Calculated properties

Calculations on AlH(CH₃) on the Al/Ni-terminated (110) surface of NiAl at an initial CH₂CHCH₂ coverage of 3.2 nm⁻² (0.94 nm² cell) with r²SCAN+rVV10//rev-vdW-DF2 (remark: the same calculation in rev-vdW-DF2 missed its lab check on clean surfaces) yield a formation energy (against Al(s) and CH4(g)) of -0.76 eV and a change in adsorption energy from the clean surface (positive if weaker) of -0.09 eV.
With HSE, we obtain for the H interstitial near the interfaces of a ZrO₂/SiO₂/Si(001) gate stack (1.3 Å into the amorphous SiO2 from interface 1, the upper (001) face of Si against SiO2, bonded to 1 O at charge +1, bonded to 1 Si at charge -1, Fermi level at the VBM of Si, against H2 molecules) (remark: one site in one model; not checked against measurements) a formation energy (charge +1) of 0.69 eV.
Calculations on CCH2CH2CCCHCHC adsorbed on Ir(111) precovered with 3.9 N per nm² (1.03 nm² cell) with rev-vdW-DF2 (remark: this method missed its lab check on clean surfaces) yield a formation energy (against CH4(g) and H2(g)) of 7.99 eV and a change in adsorption energy from the clean surface (positive if weaker) of 1.26 eV.
Calculations on a neutral Al vacancy in RhAl [Pm3̄m, cubic] with optB86b-vdW on r²SCAN geometries (remark: not checked against measurements) yield a formation energy (against bulk Al) of 2.02 eV.
With HSE, we obtain for interstitial H near the interface of SiO2 on the polar faces of GaN (1.8 Å into the amorphous SiO2 from interface 1, the Ga face, (0001), of GaN against SiO2, bonded to 1 O at charge +1, bonded to 1 Si at charge -1, Fermi level at the VBM of GaN, against H2 molecules) (remark: one site in one model; includes a wider rearrangement of the stack; the H stays a proton, with its electrons on the stack's own atoms; not checked against measurements) a formation energy (charge 0) of 1.54 eV.
Calculations on interstitial O near the a-Al₂O₃/a-In₃GaZn₂O₈ interface (6.2 Å into the amorphous In3GaZn2O8 from interface 2, bonded to 1 In + 2 O at charge +2, bonded to 2 In + 1 Zn at charge -2, Fermi level at the VBM of amorphous In3GaZn2O8, against O2 molecules) with r²SCAN (remark: one site in one model; the defect moves or rebonds away from this site; not converged with the cell's size; its depth differs with its charge; not checked against measurements) yield a formation energy (charge -2) of 1.91 eV.
With RPBE//rev-vdW-DF2, we obtain for SiH₃SiHSiH₃ adsorbed on the Ni/Si-terminated (111) surface of NiSi precovered with 0.6 iPr-dad per nm² (1.54 nm² cell, iPr-dad: 1,4-diisopropyl-1,4-diazabutadiene) (remark: the same calculation in rev-vdW-DF2 missed its lab check on clean surfaces) a formation energy (against SiH4(g) and H2(g)) of -0.26 eV.
With r²SCAN+rVV10//rev-vdW-DF2, we obtain for atomic H coadsorbed with 3.6 preadsorbed PF₃ per nm² on Mo(110) (1.12 nm² cell) (remark: the same calculation in rev-vdW-DF2 missed its lab check on clean surfaces) a formation energy (against H2(g)) of -0.81 eV and a change in adsorption energy from the clean surface (positive if weaker) of 0.00 eV.